Simulation summary

| crystal | system | method | d$_{min}$(Mo-Si) at the antisite atom [Å] | shortest Mo-Mo bond length at the antisite atom [Å] | Bader charge of the Mo antisite [e] | μ$_{Hirshfeld}$ of the Mo antisite [μ_B] | volume of the Voronoi cell centered on the antisite Mo atom [Å³] |
|---|---|---|---|---|---|---|---|
| Mo-for-Si substitution at the (112)[1$\bar{1}$0] symmetric tilt grain boundary in MoSi$_{2}$ with the C11b structure | ground-state site, a single antisite atom per 0.82 nm² | r²SCAN | 2.40 | 2.60 | 0.37 | 0.00 | 16.0 |